Computed values

| Crystal | Symmetry | System | Functional | Remark | Result |
|---|---|---|---|---|---|
| Nb8V2Mo | C2/m | (1 0 0) slab, d_slab = 15.1 Å | r2SCAN | - | mean distance to the nearest neighbour 2.685 Å; distance between the film's outermost nuclei 13.69 Å; shortest distance between two atoms 2.434 Å |
| Ir3Zn7 | P-1 | Ni_Zn (site 4 of 4), 1 out of 21 | PBEsol | - | density of states within about 0.4 eV of the Fermi level 0.347 states/eV per atom |
| CsAgCl3 | I4/mmm | K_Cs, 1 out of 6 | MACE-MPA-0 (machine-learned potential) | - | substitution energy 0.33 eV |
| Pb3SnSe3Te | P4mm | (1 1 0) slab, d_slab = 12.6 Å | r2SCAN | - | electron affinity 3.38 eV |
| Ti3AlC | Pm-3m | Br substituting for C, 14.3% Br | PBEsol | - | density of states within about 0.4 eV of the Fermi level 0.837 states/eV per atom |
| ZrSnS4 | - | Ga_Sn in a sheet, 1 out of 6 | r2SCAN | doubtful | work function 7.09 eV |
| Ag2Sn | I4/mmm | (1 0 0) slab, d_slab = 7.3 Å | PBEsol | - | density of states within about 0.2 eV of the Fermi level 0.388 states/eV per atom |
| YMnCo4 | F-43m | neutral Mn-on-Y antisite, 24-atom cell, from the pure elements | optPBE-vdW | doubtful: it includes the strain energy of another functional's geometry | defect formation energy 1.40 eV |
| MgCu2In | Fm-3m | - | r2SCAN+SOC | - | calculated band gap 0.00 eV |
| K5PdO2I | P4/mmm | Ca_K (14-fold site), 1 out of 20 | MACE-MPA-0 (machine-learned potential) | - | substitution energy -0.78 eV |
| ScRuGa | P-62m | Vac_Sc^×, supercell size: 27 atoms, reference: pure elements | r2SCAN+SOC | doubtful: it includes the strain energy of another functional's geometry | defect formation energy 3.53 eV |
| CrGaSe3 | P21/m | two-dimensional (2D) nanosheet, N = 2 layers | r2SCAN | - | hole mass (harmonic mean over directions) 0.527 m_e; largest spin moment on one atom 3.048 μB |
| BaLaGe2 | Cmcm | - | r2SCAN | - | density 5.784 g/cm³; mean distance to the nearest neighbour 2.963 Å; lattice constant a 4.706 Å; lattice constant b 15.00 Å; lattice constant c 6.857 Å; mean distance from Ge to its 2 nearest neighbours 2.621 Å |
| Sr4Ag | I4/m | (0 0 1) slab, d_slab = 4.0 Å | r2SCAN+D3(BJ) | - | surface energy 0.52 J/m² |
| Ca3Cu4Si2 | C2/m | - | HSE06 | - | calculated band gap 0.00 eV |
| Ga2Al2P3As | C2 | Vac_Ga^×, cell size N_atoms = 32 | HSE06 | - | calculated widest gap near the Fermi level 1.568 eV; calculated gap between filled and empty levels 0.000 eV |
| FeInGaO4 | Imma | neutral Ga-on-Fe antisite, 28-atom cell, from the pure elements | r2SCAN+rVV10 | - | defect formation energy -0.06 eV |
| RbIF | I4/mmm | (0 0 1) slab, d_slab = 10.3 Å | LDA | doubtful: it includes the strain energy of another functional's geometry | surface energy 1.17 J/m² |
| TaW3Se6Te2 | P3m1 | As_Se (site 6 of 6), 1 out of 18 | r2SCAN+D3(BJ) | - | density of states within about 0.4 eV of the Fermi level 0.322 states/eV per atom |
| Nb4MoGe3 | I4/mcm | - | HSE06 | doubtful: it includes the strain energy of another functional's geometry | energy of formation -0.54 eV per atom |
| Ag2Al6As3PTe4 | Fmm2 | - | HISS | - | hole mass (harmonic mean over directions) 0.638 m_e |
| BaRuZnP | P4/nmm | (1 0 0) slab, d_slab = 4.0 Å | PBEsol | - | work function 3.32 eV |
| VRh3 | Pm-3m | Y_V, 1 out of 8 | r2SCAN | - | substitution energy -0.24 eV |
| RuRh2Co | P4/mmm | (110) surface, 5.6 Å film | PBEsol | - | net moment 0.44 μB per atom |
| Mg2Cd4SSe5 | Pm | Sb substituting for Se (site 1 of 5), 1 in 10 | r2SCAN | - | lattice constant a 7.435 Å; lattice constant b 4.278 Å; lattice constant c 10.53 Å; mean distance from the doped site to its 4 nearest neighbours 2.774 Å; change in volume per atom 2.021 % |
| CrCo3 | I4/mmm | - | r2SCAN | doubtful | volume 10.9 Å³ per atom |
| HfTiCu | P4/nmm | (1 0 0) slab, d_slab = 7.6 Å | r2SCAN | - | density of states within about 0.2 eV of the Fermi level 0.967 states/eV per atom |
| Hf5Zn | Cmmm | (0 1 0) slab, d_slab = 12.9 Å | r2SCAN | - | work function 3.87 eV |
| Sr2PdGa10 | I4/mmm | (101) surface, 4.3 Å film | SG4 | - | density of states within about 0.2 eV of the Fermi level 0.512 states/eV per atom |
| MgSc4In3 | Pmma | Ta substituting for Sc (site 2 of 2), 1 in 16 | r2SCAN | - | substitution energy 1.84 eV |
| PdNi3In6 | P3m1 | (11-20) slab, d_slab = 4.4 Å | HSE06 | doubtful | density of states within about 0.2 eV of the Fermi level 0.368 states/eV per atom |
| RhPt8Pd2 | C2/m | - | HSE12s | - | density of states within about 0.4 eV of the Fermi level 1.163 states/eV per atom |